Simulation summary

Formula; Space group; System; Functional; Remark; Result
monoclinic Zr4As5P3; #6; -; vdW-DF-cx; -; density of states within about 0.4 eV of the Fermi energy 0.184 states/eV per atom
CrZnTe2; R-3m; (11-20) surface, 5.9 Å film; PBEsol; not the ground state; "average nearest-neighbour interatomic distance 2.732 angstrom; film thickness measured between the outermost atomic centers 3.867 angstrom; minimum interatomic distance 2.681 angstrom"
orthorhombic ThReB4; #65; -; PET-OMat-S (machine-learned potential); -; formation energy -0.54 eV atom⁻¹
Ti3MoSi2C6; C2; (100) surface, 14.5 Å film; r2SCAN; -; "average nearest-neighbour interatomic distance 1.910 angstrom; film thickness measured between the outermost atomic centers 13.02 angstrom; minimum interatomic distance 1.812 angstrom"
(11-20)-oriented trigonal NbWMo surface; #156; 11.2 Å film; PBEsol; -; WF 4.59 eV
orthorhombic Co3Fe2Ni; #25; -; PBEsol; -; "density of states within about 0.4 eV of the Fermi energy 1.195 states/eV per atom; spin polarization P close to the Fermi level -42.18 %; maximum spin magnetic moment on a single atom 2.532 Bohr magnetons"
trigonal GeSSe; #156; 2D slab, 1 layer; PBEsol+D3; doubtful; VBM depth below vacuum 5.98 eV
(100)-oriented monoclinic AlGaO3 surface; #12; 5.9 Å film; PET-MAD-S 1.6 (machine-learned potential); -; surface energy γ 0.57 J/m2